Calculated properties

crystal	symmetry	theory	remark	result
CrB2O4	C2/c, No. 15	r²SCAN+U	-	electrons per atom (filled shells, Cr 3d) 4.4; band centre from the valence band top (filled shells, Cr 3d) -1.91 eV; electrons per atom (filled shells, B 2p) 1.0; band centre from the valence band top (filled shells, B 2p) -8.20 eV; electrons per atom (filled shells, O 2p) 4.9; band centre from the valence band top (filled shells, O 2p) -6.16 eV
CaFe2O4-type BaHo2O4	-	r²SCAN	-	mean Bader basin volume (Ba) 22.1 Å³; mean Bader basin volume (Ho) 13.2 Å³; mean Bader basin volume (O) 14.7 Å³
Sr-Ag-Au-Ga compound SrAgAu2Ga	I-4m2, No. 119	r²SCAN	metallic, and in good metals electrons carry most of the heat	bulk over shear modulus 7.16; longitudinal sound speed 2.98 km/s; transverse sound speed 1.02 km/s; mean sound speed 1.16 km/s; Debye temperature 123 K; minimum lattice thermal conductivity 0.35 W/(m K)
cesium rubidium niobium telluride Cs2RbNbTe4	I-42m, No. 121	r²SCAN+rVV10	-	gap slope with pressure -57.4 meV/GPa; computed gap slope with log volume 0.73 eV; computed least direct gap slope with log volume 0.73 eV; hydrostatic bulk modulus 12.8 GPa
La3Ru2In3	C2/m	r²SCAN	-	colour CIELAB (L*) 78; colour CIELAB (a*) -3; colour CIELAB (b*) 6; colour CIELAB (C*) 7
Sr-Ir-Al compound SrIrAl4	Cmcm, No. 63	r²SCAN	-	interband ε2 (0.5 eV) 72; interband ε2 (0.75 eV) 60; interband ε2 (1 eV) 44; interband ε2 (1.25 eV) 34; interband ε2 (1.5 eV) 24; interband ε2 (2 eV) 14
Mg-Cu-Al compound Mg3Cu4Al2	C2/m, No. 12	r²SCAN	-	states at the Fermi level per eV per atom of its element (Cu 3d) 0.059; states at the Fermi level per eV per atom of its element (Al 3p) 0.42
Ta-Ag-Au compound TaAgAu2	R3m, No. 160	r²SCAN	-	volume 17.6 Å³/atom
sodium iron niobium sulfide NaFeNbS3	P2_1/m, No. 11	r²SCAN shifted to the HSE06 gap	-	refractive index at 589 nm (along b) 3.22; refractive index at 589 nm (at 24° from a) 2.70; refractive index at 589 nm (at 45° from c) 4.02
BaAgTeCl	P4/nmm, No. 129	r²SCAN+rVV10	-	bulk modulus 39 GPa
potassium dysprosium erbium oxide K3Dy2ErO6	C2/m, No. 12	r²SCAN shifted to the HSE06 gap	-	refractive index at 589 nm (perpendicular to the ab plane) 1.78; refractive index at 589 nm (along a) 1.86; refractive index at 589 nm (along b) 1.86
YMgSe2	R3m	r²SCAN	-	interband onset 1.29 eV; sunlight absorbed by an opaque piece 72 %; daylight through a 10 nm film 53 %; width of hyperbolic range 0.00 eV; mean interband ε2 from 800 to 2500 nm 1.1